DFT results

We ran r²SCAN on Ge6Si3C (R3m, No. 160) ((0001) plane strained biaxially by +1.2%) and found that its atomic volume is 20.2 A^3/atom.
When BaCoZn3 (Pm-3m, No. 221) is calculated with rMS-RPBEl, the atomic volume is 21.3 A^3/atom.
We ran optB88-vdW on CdSnS (Cmcm) (at 1 GPa) and found that its atomic volume is 24.8 A^3/atom.
When Rb3OsS4 (I4/mmm, No. 139) is calculated with r²SCAN, the net magnetic moment μ is 0.14 μB per atom.
We ran PET-OMat-S (machine-learned potential) on LuRh2Ni (P4/mmm) and found that its atomic volume is 15.2 A^3/atom.
We ran r²SCAN on ZrTaHf6 (Amm2) and found that its E_form is 0.10 eV atom⁻¹.
We ran TPSS on Sr2ZnF6 (I4/mmm, No. 139) and found that its orientationally averaged effective hole mass (harmonic average) is 1.229 m0.
When ErSeI (Pmmn, No. 59) is calculated with rVV10 (remark: not the ground state), the atomic volume is 34.6 A^3/atom.
We ran HSE on Sc2FeVO6 (R3, No. 146) and found that its net magnetic moment μ is 0.70 μB per atom.
When NbW3SSe7 (P3m1, No. 156) (at 3 GPa) is calculated with r2SCAN+D3(BJ), the average DOS within approximately ±0.4 eV of the Fermi level is 0.212 states/eV per atom.
When VCoSi (F-43m, No. 216) is calculated with r²SCAN, the calculated density is 5.880 g/cc, the average nearest-neighbour interatomic distance is 2.330 Å, the cell length a is 5.381 Å and the average distance from the V site to its 4 nearest neighbors is 2.330 Å.
When Na2ZnF4 (I4/mmm) is calculated with HSE, the calculated density is 3.292 g/cc, the average nearest-neighbour interatomic distance is 2.052 Å, the cell length a is 4.010 Å, the lattice parameter c is 11.75 Å and the average distance from the Na site to its 9 nearest neighbors is 2.677 Å.